Simulation summary

r2SCAN+rVV10 gives trigonal BaMg2P2(10-11) deposited on rhombohedral Ag3AsSe3(11-20), coincidence cell 2 an interfacial work of separation of 0.842 J/m², a minimum interfacial distance of 2.41 Å and an interface dipole barrier of -1.39 eV. r2SCAN+rVV10 predicts that the Bi(0001)/NbC(110) (rock salt type) interface has an interfacial work of separation of 1.26 J/m², an equilibrium wetting angle θ_eq of 0 degrees and a separation between the metal and substrate slabs of 2.32 Å. r2SCAN+rVV10 gives cubic ZnS(110) deposited on orthorhombic CaTiO3(100) an interfacial work of separation of 1.12 J/m², a minimum interfacial distance of 2.01 Å and an interface dipole barrier of 1.47 eV. r2SCAN+rVV10 gives Fm-3m PrH2(111) on Im-3m W(111) an interfacial work of separation of 2.44 J/m², a minimum interfacial distance of 1.88 Å and a ΔΦ (PrH2 relative to W) of -1.32 eV. r2SCAN+rVV10 with HSE06 band edges predicts that hexagonal MoSe2(0001) covered by fcc Ag(111) (remark: this method failed a lab check: a barrier's change between two metals on one substrate) has an electron Schottky barrier of 0.404 eV and a hole Schottky barrier of 0.998 eV. r²SCAN predicts that Hf2Sn (space group P63/mmc) has a formation enthalpy of -0.32 eV atom⁻¹. r2SCAN+rVV10 gives Imm2 Cu2SnTe3(010) on F-43m GaAs(100) a minimum interfacial distance of 2.29 Å and an interface dipole barrier of -0.966 eV. r2SCAN+rVV10 with HSE06 band edges gives I-42d CuGaS2(110) on F-43m InP(110) a VBO (CuGaS2 relative to InP) of -0.211 eV and a CBO (CuGaS2 relative to InP) of 0.591 eV. r2SCAN+rVV10 gives the Al3Sc(111)/SrF2(111) (fluorite type) interface a separation between the metal and substrate slabs of 2.05 Å. r2SCAN+rVV10 predicts that cubic MgAl2O4(100) deposited on tetragonal ZnGa2Se4(001), coincidence cell 2 has a minimum interfacial distance of 1.84 Å. r2SCAN+rVV10 predicts that tetragonal PrOI(001) deposited on tetragonal MgF2(100) has an interfacial work of separation of 0.144 J/m², a minimum interfacial distance of 3.20 Å and an interface dipole barrier of 0.0165 eV. r2SCAN+rVV10 predicts that trigonal MgAl2C2(10-11) deposited on aragonite-type LaBO3(100), coincidence cell 2 has an interfacial work of separation of 1.39 J/m², a minimum interfacial distance of 1.73 Å and an interface dipole barrier of 0.419 eV. r2SCAN+rVV10 gives cubic GaSb(110) deposited on anti-Ruddlesden-Popper Ca4P2O(001) an interfacial work of separation of 0.493 J/m², a minimum interfacial distance of 2.55 Å and an interface dipole barrier of 2.22 eV. r2SCAN+rVV10 predicts that the Cu(001)/CaMoO4(001) (scheelite type) interface (remark: this method failed a lab check: a work of adhesion's change between two substrates) has an interfacial work of separation of 0.650 J/m², a W_ad (capped at 2γ_metal) of 0.655 J/m² and an equilibrium wetting angle θ_eq of 133 degrees. r2SCAN+rVV10 with HSE06 band edges gives Fm-3m ScSe(100) on F-43m GaP(100) (remark: this method failed a lab check: a barrier's change between two metals on one substrate) an electron Schottky barrier of 0.797 eV and a hole Schottky barrier of 1.42 eV. r2SCAN+rVV10 predicts that hexagonal Ta2GaC(0001) deposited on hexagonal WC(10-11) has an interfacial work of separation of 5.65 J/m², a minimum interfacial distance of 2.34 Å and a ΔΦ (Ta2GaC relative to WC) of 0.858 eV. r2SCAN+rVV10 with HSE06 band edges gives cubic MgS(100) with a monoclinic PbTi3O7(100) overlayer a VBO (PbTi3O7 relative to MgS) of -0.825 eV and a CBO (PbTi3O7 relative to MgS) of -1.37 eV. r2SCAN+rVV10 predicts that P63/mmc Ti(0001) on Pm-3m HfRu(111), fit 3 has an interfacial work of separation of 5.00 J/m², a minimum interfacial distance of 2.28 Å and a ΔΦ (Ti relative to HfRu) of 0.319 eV. r2SCAN+rVV10 gives rhombohedral SbI3(0001) deposited on trigonal CaCd2Sb2(0001) an interfacial work of separation of 0.303 J/m², a minimum interfacial distance of 3.20 Å and an interface dipole barrier of -0.232 eV. r2SCAN+rVV10 gives orthorhombic ZrPtGe(001) deposited on hexagonal Hf5Si3(0001) an interfacial work of separation of 3.91 J/m², a minimum interfacial distance of 2.56 Å and a ΔΦ (ZrPtGe relative to Hf5Si3) of 1.36 eV. r²SCAN predicts that the GaN–Hf0.8Ba0.2O1.8 interface (remark: a learned potential made the glass) has an insulator mass density ρ of 7.85 g/cm³ and a gate dielectric optical permittivity ε_opt of 3.74. r2SCAN+rVV10 predicts that orthorhombic PtGe2(110) deposited on pyrite-type PtAs2(110) (remark: this method failed a lab check: work of separation) has an interfacial work of separation of 2.10 J/m². r2SCAN+rVV10 predicts that the Ni(111)/CdF2(110) (fluorite type) interface (remark: this method failed a lab check: a work of adhesion's change between two substrates) has an interfacial work of separation of 1.32 J/m², a W_ad (capped at 2γ_metal) of 1.32 J/m² and an equilibrium wetting angle θ_eq of 118 degrees. When Pt on HfO2 is measured, the Schottky barrier for electrons is 3.3 eV (film, from band gap minus valence band offset, XPS) and the Schottky barrier for holes is 2.8 eV (film, valence band top relative to Pt Fermi level, XPS). r2SCAN+rVV10 with HSE06 band edges gives Fm-3m Pt(111) on Fm-3m HfO2(110), fit 3 (remark: this method failed a lab check: a barrier's change between two metals on one substrate) an electron Schottky barrier of 2.87 eV and a hole Schottky barrier of 2.56 eV. r2SCAN+rVV10 gives Ca2SF2 (space group P-3m1) a DFT (r2SCAN+rVV10) work of adhesion to the silver (111) surface of 0.43 J/m², a γ_int with Ag(111) (r²SCAN+rVV10) of 1.37 J/m² and a wetting ratio W_ad/2γ with Ag(111) (r²SCAN+rVV10) of 0.18. r2SCAN+rVV10 with HSE06 band edges gives cubic PbS(110) with a cuprite Cu2O(110) overlayer, coincidence cell 2 a VBO (Cu2O relative to PbS) of -0.619 eV and a CBO (Cu2O relative to PbS) of 0.890 eV. r2SCAN+rVV10 with HSE06 band edges gives cubic SrO(100) with a cubic AlP(100) overlayer a VBO (AlP relative to SrO) of 2.32 eV and a CBO (AlP relative to SrO) of -0.185 eV. r2SCAN+rVV10 gives bcc K(100) deposited on orthorhombic Bi2GeO5(100) (remark: this method failed a lab check: work of separation) an interfacial work of separation of 0.956 J/m². r2SCAN+rVV10 with HSE06 band edges gives chalcopyrite AgInTe2(001) with a rhombohedral LiCoO2(10-14) overlayer a VBO (LiCoO2 relative to AgInTe2) of -1.73 eV and a CBO (LiCoO2 relative to AgInTe2) of 1.73 eV. HSE06 with r2SCAN's spin-orbit shift gives the 2D heterostructure PbO/MoSi2N4 a calculated bandgap of MoSi2N4 of 2.40 eV and a calculated bandgap of PbO of 3.56 eV. HSE06+SOC gives CdSe/Zn0.75Cd0.25Te on ZnTe(001) a CBO (Zn0.75Cd0.25Te relative to CdSe) of 1.18 eV, a VBO (CdSe relative to Zn0.75Cd0.25Te) of -0.842 eV, a calculated bandgap of CdSe of 1.38 eV and a calculated bandgap of Zn0.75Cd0.25Te of 1.71 eV. r2SCAN+rVV10 with HSE06 band edges gives R-3m RbNdS2(0001) on Fd-3m Ge(110) (remark: 4f levels left out) a VBO (RbNdS2 relative to Ge) of -0.437 eV and a CBO (RbNdS2 relative to Ge) of 1.97 eV.